Calculated properties

| compound | symmetry | system | theory | remark | surface energy [J/m2] |
|---|---|---|---|---|---|
| MnP-type PtGe(100) surface | Pnma | film thickness 8.7 Å | PET-OMat-S (machine-learned potential) | - | 1.14 |
| Hf2Ni2Al | P4/mbm | (100) surface, 7.0 Å film | LDA | doubtful: it includes the strain energy of another functional's geometry | 2.74 |
| B1 ScN(001) surface | - | film thickness 18.0 Å | PBEsol | - | 1.35 |
| thortveitite-type Cd2V2O7(110) surface | - | film thickness 5.5 Å | r2SCAN | - | 0.57 |
| Mg2SnO4(100) surface | Pbam | film thickness 10.4 Å | SevenNet-0 (machine-learned potential) | - | 1.35 |
| Sc2InN3 | Immm | (010) surface, 9.1 Å film | PBEsol | - | 1.11 |
| La3Sc(100) surface | Imm2 | film thickness 3.6 Å | PET-OMat-S (machine-learned potential) | - | 0.88 |
| Ti5VC6 | C2/m | (010) surface, 13.6 Å film | PET-OMat-S (machine-learned potential) | - | 3.28 |